formula, space group, case, theory, remark, result
Ca6Pd2SbAu3, "Immm, no. 71", -, r2SCAN+D3(BJ), -, "electronic density of states near the Fermi level (within about 0.4 eV) 0.406 states/eV per atom; energy of mixing ΔE_mix (reference states: Ca2PdAu and Ca2SbAu, both in space group Fm-3m) 23.48 meV per atom"
ZnAg5Sr, "I-4m2, no. 119", -, HSE06, -, electronic density of states near the Fermi level (within about 0.2 eV) 0.374 states/eV per atom
Ga3B2As5, "R3m, no. 160", -, LDA, -, V/N 18.5 Å^3/atom
Cs2N3I, P4/mbm, on the lattice of Rb2N3I, HSE06, -, calculated band gap 5.18 eV
LaCoAl5, P4/mmm, at 6 GPa, MACE-MPA-0 (machine-learned potential), without LO-TO splitting, highest-frequency Γ mode without LO–TO splitting 395 cm⁻¹
Zr2NbTaN4, Pmm2, -, AM05, -, electronic density of states near the Fermi level (within about 0.2 eV) 0.415 states/eV per atom
HfWS4, "P-6m2, no. 187", on the lattice of WMoS4, HSE06+D3(BJ), -, softest optical mode frequency at q = 0 (negative if unstable) 31.32 cm⁻¹
NbW4, I4/m, -, HSE06, without LO-TO splitting, highest-frequency Γ mode without LO–TO splitting 269 cm⁻¹
ordered CoPSe0.5S0.5, "P21, no. 4", -, PBEsol, -, static k value 28.8
ordered Nb0.75Ta0.25Mo, "P4/mmm, no. 123", -, rMS-RPBEl, -, V/N 16.6 Å^3/atom
SnSi5C6, "P-4m2, no. 115", -, r2SCAN, -, lattice parameter along the a axis 3.154 Å; c-axis lattice parameter 13.47 Å; mass density 4.103 g/cc; mean NN distance 1.917 Å
Ga8AuCuAg2, "I4/mmm, no. 139", -, PET-OMAD-S (machine-learned potential), -, "G_Hill 13.33 GPa; Young's modulus E in the Hill approximation 37.79 GPa; Γ-point frequency of the computational cell's topmost phonon branch 209.4 cm⁻¹; energy of mixing ΔE_mix (reference states: AgCuGa4 and AgAuGa4, both in space group P4/mmm) -0.295 meV per atom; polycrystalline Poisson's ratio ν (Hill average) 0.418; polycrystalline longitudinal sound velocity 3.450 km s⁻¹"